First-principles data

crystal  space group  system  experiment  functional  remark  result
ScSbTe3  Immm  at 4 GPa  -  LDA  -  volume 27.0 Å³/atom
Si3Sb4  Fd-3m  -  -  LAK  doubtful: it includes the strain energy of another functional's geometry  energy relative to the P63/m structure 20.48 meV/atom
trigonal HfZrSe4  P-3m1, #164  -  -  PBE+D3(BJ)  -  lattice constant a 3.728 Å; lattice constant c 12.11 Å; density 6.670 g/cm³; mean distance to the nearest neighbour 2.676 Å; shortest distance from Zr to its first shell of neighbours 2.683 Å; longest distance from Zr to its first shell of neighbours 2.683 Å
cubic Nb3NiAl2C  Fd-3m, #227  -  -  GGA-PBE  -  volume 14.3 Å³/atom
trigonal CoAg  P3m1, #156  alternating spin-up and spin-down (11-20) planes  -  LDA  doubtful: it includes the strain energy of another functional's geometry  energy relative to the ferromagnetic start 213.6 meV per Co atom
trigonal TaSnS3Te  P3m1, #156  -  -  PBE+D3(BJ)  -  density of states within about 0.2 eV of the Fermi level 0.479 states/eV per atom
tetragonal Li2CrF6  P4_2/mnm, #136  -0.5% [001] uniaxial strain  -  vdW-DF-C09  -  largest spin moment on one atom 1.834 μB
cubic TaTiW2  F-43m, #216  -  -  SevenNet-0 (machine-learned potential)  -  formation energy -0.25 eV/atom
In2AlSb2As  P3m1  -  -  PET-OMat-S (machine-learned potential)  -  volume 32.0 Å³/atom
trigonal HfSSe  P3m1, #156  -  -  rev-vdW-DF2  -  shear modulus (Hill average) 25.40 GPa; Young's modulus (Hill average) 61.77 GPa; elastic constant C11 130.3 GPa; elastic constant C12 25.62 GPa; elastic constant C13 8.67 GPa
Fe6PdSn4  R-3m  -  -  GGA-PBEsol  -  magnetic moment 1.09 μB/atom
tetragonal MnFePt6  P4/mmm, #123  biaxially strained by +1.6% in the (100) plane  -  GGA-PBEsol  -  lattice constant c 7.859 Å; density 18.18 g/cm³; mean distance to the nearest neighbour 2.718 Å; shortest distance from Pt to its first shell of neighbours 2.711 Å; longest distance from Pt to its first shell of neighbours 2.797 Å; strain normal to the (100) plane -1.844 %
CuNi5F12  Cmmm  -  -  PBE+U  -  formation energy -2.25 eV/atom
rhombohedral Na6CuCrF12  R-3, #148  -  -  PBE+U  -  lattice constant a 9.315 Å; lattice constant c 11.12 Å
tetragonal Sr2RhO2S2  I4/mmm, #139  -  -  GGA-PBEsol  -  volume 17.1 Å³/atom
Cd4SeTe3  Pmm2  -  -  bond-order (force field)  -  energy relative to the Pm structure -2.99 meV/atom
rhombohedral Li2TaNbO6  R3, #146  biaxially strained by +0.75% in the (0001) plane  -  PET-OMat-S (machine-learned potential)  -  energy relative to the unstrained cell 0.849 meV/atom; mean in-plane stress, positive in tension 1.562 GPa
ilmenite-type sodium niobium oxide  -  -  -  GGA-PBE  -  elastic constant C33 94.10 GPa; elastic constant C44 25.52 GPa; Poisson's ratio (Hill average) 0.288; longitudinal speed of sound in a polycrystal 5.598 km/s; transverse speed of sound in a polycrystal 3.054 km/s; elastic Debye temperature 428.4 K
monoclinic In2Al2P3Sb  Pm, #6  -  -  GGA-PBEsol  -  elastic Debye temperature 312.2 K
MoReS2Se2  -  2D slab  -  rSCAN  doubtful  work function 4.88 eV
monoclinic Sn4SSe7  Pm, #6  -  -  TPSS  doubtful: it includes the strain energy of another functional's geometry  formation energy -0.41 eV/atom
rhombohedral nickel(II) oxide (NiO)  R-3m, #166  biaxially strained by -1.2% in the (11-20) plane  unstrained NiO (trigonal, R-3m): density 6.853 g/cm³ (300 K, X-ray density); unstrained NiO (β, trigonal, R-3m): a = 2.952, c = 7.243 Å  GGA-PBEsol  -  lattice constant c 7.005 Å; density 7.172 g/cm³; mean distance to the nearest neighbour 2.035 Å; shortest distance from Ni to its first shell of neighbours 2.035 Å; longest distance from Ni to its first shell of neighbours 2.062 Å; strain normal to the (11-20) plane 1.321 %
tetragonal RuNiAl2  P4/mmm, #123  biaxially strained by +2% in the (110) plane  -  PET-MAD-S 1.6 (machine-learned potential)  -  energy relative to the unstrained cell 11.57 meV/atom; mean in-plane stress, positive in tension 7.061 GPa
rhombohedral PbSi4Ge5  R3m, #160  -  -  GGA-PBEsol  -  density 4.935 g/cm³; mean distance to the nearest neighbour 2.424 Å; lattice constant a 3.997 Å; lattice constant c 49.82 Å; mean distance from the Pb site to its 4 nearest neighbours 2.649 Å